1. MoPt5 (P-62m), (10-10) surface, 4.1 Å film: GGA-PBEsol calculated band gap 0.00 eV
2. HfFeNiSi2 (I-4m2): BEEF-vdW calculated band gap 0.00 eV
3. SnPt<sub>5</sub> (C2/m): r²SCAN calculated band gap 0.00 eV
4. Sn<sub>3</sub>Nb<sub>2</sub>(001) surface (Cmce), 14.2 Å slab: HSE calculated band gap 0.00 eV
5. Cu<sub>4</sub>Mn<sub>3</sub>Ge<sub>2</sub>, thin (10-10)-oriented layer, approximately 12 Å thick, indexed in the ordered unit cell, with Ni on the outermost Cu sites: HSE calculated band gap 0.00 eV
6. In<sub>2</sub>Mg (C2/c): GGA-PBEsol calculated band gap 0.00 eV
7. Fr<sub>3</sub>HBr<sub>2</sub> (P-3m1): HSE calculated band gap 3.46 eV
8. Sn<sub>3</sub>Pd<sub>4</sub>Mg<sub>2</sub>(110) surface (C2/m), 7.8 Å slab: HSE calculated band gap 0.00 eV
9. ZnCd<sub>3</sub>S<sub>2</sub>Te<sub>2</sub>(11-20) surface (P3m1), 6.4 Å slab: HSE calculated band gap 2.62 eV
10. VWMoRu (F-43m): PBEsol+DMFT calculated band gap 0.00 eV
11. CuGe<sub>2</sub>As<sub>3</sub> (Imm2): HISS+SOC calculated band gap 0.00 eV
12. Co<sub>2</sub>HfSc (P4/mmm): HSE calculated band gap 0.00 eV
13. Ir<sub>4</sub>Ta<sub>2</sub>ScYP<sub>4</sub> (Pm): HSE03 calculated band gap 0.89 eV
14. Al<sub>5</sub>Ni<sub>2</sub>Pt<sub>2</sub>Rh, thin (110)-oriented layer, approximately 8 Å thick, indexed in the ordered unit cell, with Ag on the outermost Pt sites: GGA-PBEsol calculated band gap 0.00 eV
15. Cu3PS2Se2 (Fmm2): r²SCAN calculated band gap 0.66 eV
16. InCuRhZr, thin (110)-oriented layer, thickness ~9 Å, Co replacing the outermost Cu atoms: HSE12+SOC calculated band gap 0.00 eV
17. NiCdF<sub>4</sub> (Cmmm): vdW-DF2 calculated band gap 1.47 eV
18. PdAg<sub>2</sub>F<sub>4</sub>(010) surface (P2<sub>1</sub>/c), 4.4 Å slab: HSE calculated band gap 3.09 eV
19. LaCu2GaGe (P4/nmm), (100) surface, 8.4 Å film: HSE calculated band gap 0.00 eV
20. MoTiN(110) surface (I4<sub>1</sub>md), 7.4 Å slab: DFT-LDA calculated band gap 0.00 eV
21. Cu<sub>2</sub>YLaSi<sub>2</sub>(11-20) surface (P-3m1), 8.3 Å slab: r²SCAN calculated band gap 0.00 eV
22. pyrite-type GeN<sub>2</sub>: WC calculated band gap 2.42 eV
23. ThCs<sub>2</sub>H<sub>2</sub>S<sub>4</sub>(110) surface (P-1), 9.8 Å slab: HSE12s calculated band gap 3.57 eV
24. CoPdAg<sub>2</sub>F<sub>6</sub> (P-1): HSEsol calculated band gap 1.67 eV